DFT results

Within r²SCAN+rVV10, CrTeCl (P3m1, No. 156) is found to have an E_exf of 16.2 meV Å⁻², an E_exfoliation of 64 meV/atom and a vacuum level difference between the two sides of the monolayer of 0.07 eV.

Within r²SCAN+rVV10, Pb5Sb2S8 (P-3m1) is found to have an E_exf of 18.3 meV Å⁻², an E_exfoliation of 18 meV/atom, a monolayer ionization energy of 5.78 eV and a 1L electron affinity of 5.15 eV.

Within r²SCAN+rVV10, Ni5SnSe2 (I4/mmm) is found to have an E_exf of 29.6 meV Å⁻², an E_exfoliation of 50 meV/atom, a monolayer density of states at the Fermi level of 0.41 per eV per atom, a monolayer work function of 4.87 eV and an out-of-plane distance between a layer's outermost nuclei of 6.53 Å.

C16H12CoN2O6 (P21/c) was studied in r²SCAN+rVV10, where its E_exf equals 36.8 meV Å⁻², its E_exfoliation equals 24 meV/atom, its monolayer ionization energy equals 7.85 eV, its 1L electron affinity equals 6.14 eV and its net magnetisation M of the isolated layer equals 3 μB per formula unit.

MnHf3Se8 (R-3m) was studied in r²SCAN+rVV10, where its E_exf equals 17.6 meV Å⁻², its E_exfoliation equals 69 meV/atom, its interlayer binding energy for an energetically more favourable stacking equals 19.3 meV Å⁻², its monolayer density of states at the Fermi level equals 0.16 per eV per atom and its band overlap energy of an isolated layer equals 0.16 eV.

MnTa2S6 (P-1, No. 2) was studied in r²SCAN+rVV10, where its E_exf equals 18.1 meV Å⁻², its E_exfoliation equals 64 meV/atom and its interlayer binding energy for an energetically more favourable stacking equals 20.0 meV Å⁻².

MoSeS (R3m, No. 160) was studied in r²SCAN+rVV10, where its E_exf equals 24.1 meV Å⁻², its E_exfoliation equals 73 meV/atom, its vacuum level difference between the two sides of the monolayer equals 0.74 eV and its out-of-plane distance between a layer's outermost nuclei equals 3.21 Å.

Within r²SCAN+rVV10, Au2O(TeO3)2 (Pba2, No. 32) is found to have an E_exf of 41.2 meV Å⁻², an E_exfoliation of 153 meV/atom, a vacuum level difference between the two sides of the monolayer of 2.47 eV and an out-of-plane distance between a layer's outermost nuclei of 2.71 Å.

Within r²SCAN+rVV10, CoPtSe4 (P2/m) is found to have an E_exf of 40.5 meV Å⁻², an E_exfoliation of 154 meV/atom, a monolayer density of states at the Fermi level of 0.56 per eV per atom, a monolayer work function of 5.76 eV and an out-of-plane distance between a layer's outermost nuclei of 2.76 Å.

AlOCl (Pca21) was studied in r²SCAN+rVV10, where its E_exf equals 11.0 meV Å⁻², its E_exfoliation equals 25 meV/atom, its monolayer ionization energy equals 8.47 eV, its 1L electron affinity equals 3.41 eV and its out-of-plane distance between a layer's outermost nuclei equals 5.49 Å.

Within r²SCAN+rVV10, LiSnI3 (Cmc2_1, No. 36) is found to have an E_exf of 10.9 meV Å⁻², an E_exfoliation of 36 meV/atom and a monolayer ionization energy of 6.04 eV.

Within r²SCAN+rVV10, CdSn2O2BrCl (Cm, No. 8) is found to have an E_exf of 17.0 meV Å⁻², an E_exfoliation of 56 meV/atom and a vacuum level difference between the two sides of the monolayer of 0.02 eV.

Within r²SCAN+U+rVV10, Mn2Br3Cl (C2/m, No. 12) is found to have an E_exf of 12.0 meV Å⁻², an E_exfoliation of 50 meV/atom, a monolayer ionization energy of 6.87 eV and a 1L electron affinity of 3.33 eV.

MnAlTe4 (P2/m, No. 10) was studied in r²SCAN+rVV10, where its E_exf equals 19.9 meV Å⁻², its E_exfoliation equals 86 meV/atom, its interlayer binding energy for an energetically more favourable stacking equals 22.1 meV Å⁻², its monolayer density of states at the Fermi level equals 0.29 per eV per atom and its monolayer work function equals 5.34 eV.

Within r²SCAN+rVV10, Pt2GaTe3 (P-3m1, No. 164) is found to have an E_exf of 33.3 meV Å⁻², an E_exfoliation of 151 meV/atom and a monolayer ionization energy of 4.80 eV.

As2S3 (P21/c) was studied in r²SCAN+rVV10, where its E_exf equals 18.0 meV Å⁻², its E_exfoliation equals 88 meV/atom, its monolayer ionization energy equals 6.15 eV and its 1L electron affinity equals 3.60 eV.

Within r²SCAN+rVV10, MnPSe3 (R-3, No. 148) is found to have an E_exf of 16.5 meV Å⁻², an E_exfoliation of 58 meV/atom, a monolayer ionization energy of 5.79 eV and a 1L electron affinity of 4.09 eV.

CrSb2S4Br (C2/m, No. 12) was studied in r²SCAN+rVV10, where its E_exf equals 31.2 meV Å⁻², its E_exfoliation equals 162 meV/atom and its monolayer ionization energy equals 5.80 eV.

ZrSnSe4 (Imm2, No. 44) was studied in r²SCAN+rVV10, where its E_exf equals 18.7 meV Å⁻², its E_exfoliation equals 66 meV/atom, its interlayer binding energy for an energetically more favourable stacking equals 23.0 meV Å⁻² and its vacuum level difference between the two sides of the monolayer equals 0.53 eV.

Within r²SCAN+rVV10, BaRhB (P4/nmm, No. 129) is found to have an E_exf of 44.7 meV Å⁻², an E_exfoliation of 114 meV/atom, a monolayer work function of 2.79 eV, an out-of-plane distance between a layer's outermost nuclei of 5.39 Å and a layer strain upon isolation from the bulk of -0.2 %.

HgBr2 (P-3m1, No. 164) was studied in r²SCAN+rVV10, where its E_exf equals 13.1 meV Å⁻², its E_exfoliation equals 61 meV/atom, its monolayer ionization energy equals 7.24 eV and its 1L electron affinity equals 4.68 eV.

Within r²SCAN+rVV10, ScCl (R-3m, No. 166) is found to have an E_exf of 15.0 meV Å⁻², an E_exfoliation of 39 meV/atom, a monolayer density of states at the Fermi level of 0.63 per eV per atom, a monolayer work function of 4.15 eV and a net magnetisation M of the isolated layer of 0.85 μB per formula unit.

NbP2S6 (P1) was studied in r²SCAN+rVV10, where its E_exf equals 16.5 meV Å⁻², its E_exfoliation equals 58 meV/atom, its monolayer ionization energy equals 5.71 eV and its 1L electron affinity equals 5.05 eV.

Ni5SnS2 (I4/mmm, No. 139) was studied in r²SCAN+rVV10, where its E_exf equals 29.4 meV Å⁻², its E_exfoliation equals 49 meV/atom, its monolayer density of states at the Fermi level equals 0.40 per eV per atom, its monolayer work function equals 5.32 eV and its out-of-plane distance between a layer's outermost nuclei equals 6.21 Å.